Computed values

With transition-state theory on RPBE//r2SCAN+rVV10, we obtain for the reaction O-VO(OiPr)2* + H2O + H2O → O-VO(OH)(OiPr)* + iPrOH + H2O (co-reactant's ligand exchange; following O-H* + VO(OiPr)3 → O-VO(OiPr)2* + iPrOH; the grafted V is bonded to one O of the surface) on α-cristobalite SiO2(101) with 4.9 single silanols per nm² (1.63 nm² cell) (remark: r2SCAN+rVV10 missed its lab check on barriers; a higher saddle may lie on the way) a log10 of the rate coefficient in s⁻¹ for crossing the barrier out of the adsorbed state at 100 °C of -5.7, a log10 of the rate coefficient in s⁻¹ for crossing the barrier out of the adsorbed state at 200 °C of -2.1, a log10 of the rate coefficient in s⁻¹ for crossing the barrier out of the adsorbed state at 300 °C of 0.2 and a log10 of the rate coefficient in s⁻¹ for crossing the barrier out of the adsorbed state at 400 °C of 1.8.